We ran DFT-LDA on Hf<sub>2</sub>N<sub>2</sub>O in C2/c (remark: doubtful: it includes the strain energy of another functional's geometry) and found that its formation enthalpy is -2.6 eV atom⁻¹.

When Mo2Fe in Fmmm is calculated with SevenNet-0 (machine-learned potential), the formation enthalpy is -0.1 eV atom⁻¹.

We ran DFT (PBE) on ordered GaP<sub>0.5</sub>Sb<sub>0.5</sub> in P3m1 and found that its formation enthalpy is -0.2 eV atom⁻¹.

We ran DFT (PBE) on ZrGa2-type TiAl<sub>2</sub> (remark: doubtful: it includes the strain energy of another functional's geometry) and found that its formation enthalpy is -0.4 eV atom⁻¹.

We ran DFT (PBE) on ordered Cd<sub>0.5</sub>Hg<sub>0.5</sub>Te<sub>0.25</sub>Se<sub>0.75</sub> in P3m1 (remark: doubtful: it includes the strain energy of another functional's geometry) and found that its formation enthalpy is -0.4 eV atom⁻¹.

When Sc<sub>3</sub>InGa<sub>2</sub>N<sub>6</sub> in Cm is calculated with PET-OMat-S (machine-learned potential), the formation enthalpy is -0.9 eV atom⁻¹.

We ran DFT (PBEsol) on Al<sub>2</sub>ZrO<sub>5</sub> in Cmcm and found that its formation enthalpy is -3.2 eV atom⁻¹.

We ran DFT (PBEsol) on ordered In<sub>0.2</sub>Ga<sub>0.4</sub>Al<sub>0.4</sub>Sb in R3m and found that its formation enthalpy is -0.1 eV atom⁻¹.